Simulation summary

crystal & space group & case & functional & remark & result \\
\hline
cubic In₂O₃ & - & Zn atom occupying an In lattice site paired with the O vacancy, +1 charge state, on the indium site with 6 oxygen neighbors between 2.13 and 2.23 Å & DFT-r2SCAN & - & Bader charge of one In atom 4.0 Å from the defect center 1.93 e; Bader charge of one In atom 4.1 Å from the defect center 1.94 e; Bader charge of one In atom 4.2 Å from the defect center 1.95 e; Bader charge of one O atom 5.2 Å from the defect center -1.28 e \\
Sb-doped polar orthorhombic ZrO₂ (Pca2₁) with Sb on 6.25% of cation sites and charge-compensating vacancies on 1.56% of O sites & - & no applied stress, one quasirandom Zr₃₀Sb₂O₆₃ supercell, single-domain homogeneous reversal, Pbcm-mediated, O crossing from one side of the cation planes to the other & HSE06 on r²SCAN+rVV10 geometries & not checked against measurements & activation barrier for ferroelectric switching 162.2 meV per formula unit \\
reaction RuCp2(g) + chd(g) → Ru(s) + C6H6(g) + 2 CpH(g) & - & chd: 1,3-cyclohexadiene & ωB97M-V with measured sublimation enthalpies & this method missed its lab check & enthalpy of reaction at 298 K -0.12 eV \\
a-In–Ga–Zn–O with cation ratio In:Ga:Zn = 3:1:2 & - & O atom (bonded to 1 In, 1 Ga and 2 Zn at 1.97 to 2.24 Å), melt-quench model no. 5, without defects & HSE06 on r²SCAN geometries & such values missed their lab check; a learned potential made the glass & ¹⁷O quadrupolar coupling constant C_Q 2.84 MHz \\
Ga-Zn-O in the amorphous phase (Ga:Zn at. ratio 1:5) & - & O atom (bonded to 3 Zn; 3.86 Å from the defect) at interstitial H (charge +1; as a hydroxyl; nearest metals Zn at 2.6 Å, Zn at 2.7 Å, Zn at 2.8 Å, Zn at 3.0 Å and Zn at 3.0 Å) & HSE06 on r²SCAN geometries & such values missed their lab check; a learned potential made the glass; includes a lasting rearrangement of the glass & ¹⁷O quadrupolar coupling constant C_Q 4.85 MHz \\
Al-Sc compound Al₃Sc & - & (243) face, L12 structure, unreconstructed, vicinal to (111), lowest-energy edge termination in PBEsol at midway chemical potentials, whose least coordinated atom is Sc with 6 neighbours, with 0.33 more Sc atoms per period than the crystal and its terraces would have & LDA on rescaled PBEsol geometries & not checked against measurements & surface energy γ (chemical potentials midway between the pure elements' limits) 1.68 J m-2 \\
H₃PO₄-promoted aqueous-phase hydrolysis of the Si-N linkage in the Si(OH)₃-N(CH₃)₂ cluster representing SiCN & - & 3 extra explicit H2O, [etchant] = 1 M, associative pathway & ωB97M-V/SMD//B3LYP-D4 & this method missed its lab check & electronic energy of the product complex relative to the isolated reactants -179.8 kJ mol⁻¹ \\
ZrAl3-type Pd₃In & I4/mmm & geometry optimized at the r²SCAN level & HSE06 + Boltzmann transport with a constant mean free path & not checked against measurements & transverse orbital magnetoresistance Δρ/ρ at Bλ = 100 T nm (averaged over three axes) 3.0 %; transverse orbital magnetoresistance Δρ/ρ at Bλ = 1000 T nm (averaged over three axes) 71 %; relative resistivity change from orbital motion in a longitudinal magnetic field, averaged over three axes at Bℓ = 100 T nm 1.8 %; relative resistivity change from orbital motion in a longitudinal magnetic field, averaged over three axes at Bℓ = 1000 T nm 44 % \\
amorphous Ga2O3 & - & O atom (bonded to 3 Ga; 2.64 Å from the defect) at an O vacancy holding one H (charge +1; as H on metal; the missing O was bonded to 3 Ga; nearest metals Ga at 1.7 Å, Ga at 2.5 Å, Ga at 2.6 Å, Ga at 3.6 Å and Ga at 3.6 Å) & LAK on r²SCAN geometries & such values missed their lab check; a learned potential made the glass; includes a lasting rearrangement of the glass & ¹⁷O quadrupolar coupling constant C_Q 5.98 MHz \\
the reaction SiCl3CH3* → CH3* + SiCl3* on Si-terminated C54-TiSi2(111) & - & - & RPBE//rev-vdW-DF2 & not checked against measurements & ΔrE for separately adsorbed species 0.31 eV \\
C-type Y₂O₃ & - & N atom occupying an O lattice site paired with the O vacancy, charge -1, atom: Y with 1 N at 2.23 Å and 4 O at 2.28 to 2.37 Å, 2.2 Å from the defect & DFT-r2SCAN & leaves out electrons in basins with no nucleus & ground-state partial charge on yttrium from Bader analysis 2.00 e; change in Y Bader charge relative to the perfect crystal -0.21 e \\
tetragonal PbTiO3 & P4mm & Sb on Ti's site & DD-RSH-CAM & - & nearest-neighbour Sb–O distance, charge state +1 1.89 Å; magnitude of the Sb displacement from its lattice site for defect charge +1 0.22 Å; nearest-neighbour Sb–O distance, charge state -1 1.96 Å; magnitude of the Sb displacement from its lattice site for defect charge -1 0.12 Å \\
H-covered Si(001)-2×1 & - & reaction SiH4(g) + H* → SiH3* + H2(g) (exchange with a surface group; the two bonds swap partners) at a surface Ge atom next to Si, 2.36 nm² cell & RPBE//r²SCAN+rVV10 & not checked against measurements & reactant adsorption energy (negative if bound) 0.18 eV; overall reaction energy, from separated reactants to separated products -0.10 eV; energy change from separated reactants to products still adsorbed on the surface -0.06 eV; desorption energy E_des (gaseous product) -0.04 eV \\
amorphous phase of InGaZnO₄ (3 K/ps quench) & - & Zn atom (bonded to 4 O; 2.46 Å from the defect) at interstitial H (charge -1; as a hydroxyl; nearest metals Ga at 2.4 Å, Zn at 2.5 Å, Zn at 2.9 Å, Zn at 2.9 Å and Ga at 3.1 Å) & HSE06 on r²SCAN geometries & such values missed their lab check; a learned potential made the glass; metals trap two of the electrons, and in HSE06 such forms are almost never as stable as charge +1 & C_Q (e²qQ/h) of ⁶⁷Zn -13.6 MHz \\
the transition state of the gas-phase oxidative addition PtCl2(CO) + CH3CH2I → Pt(C2H5)Cl2I(CO) & - & singlet path & ωB97X-D3(BJ) & - & absolute frequency of the imaginary mode 271 cm⁻¹; bond length d_C–I of the additional bond between the two reacting species 4.46 Å; Mayer bond order of the additional C–I bond between the two reactants 0.14; overall charge on the first reactant's atoms by Hirshfeld (stockholder) partitioning -0.20 e \\
dissociative electron attachment to gas-phase CH₃CHF yielding H⁻ and CH₃CF & - & parent molecule: 1-fluoroethyl radical & r²SCAN-D4//ωB97X-D3(BJ) & not checked against measurements & reaction threshold energy from thermochemistry at 0 K 3.32 eV \\